Computed values

| formula | space group | case | theory | remark | average electron effective mass [m_e] |
|---|---|---|---|---|---|
| Ge2ZrTiO6 | I4mm | - | mBJ | - | 0.49 |
| BaCsI3 | Pnma, #62 | -1.5% uniaxial deformation along [001] | PBEsol | - | 0.91 |
| SnAl6ZnN8 | Pm, #6 | -4.5% uniaxial deformation along [010] | r²SCAN+D3(BJ) | - | 0.29 |
| TiPtS4 | P2/m | - | PBE+D3(BJ) | doubtful: the gap is so narrow that the bands may be inverted | 0.38 |